Computed values

| Formula | Symmetry | Case | Theory | Remark | Highest phonon wavenumber at q = 0 (without LO–TO splitting) [1/cm] | measured |
|---|---|---|---|---|---|---|
| cubic aluminum phosphide | - | -1.5% [001] uniaxial strain | PBE | without LO-TO splitting | 430 | unstrained AlP (sphalerite, F-43m): zone-centre TO phonon = 439 cm⁻¹ (298 K) |
| tetragonal hafnium germanate (HfGeO4) | #113 | biaxially strained by -1.2% in the (001) plane | PBEsol | without LO-TO splitting | 836 | - |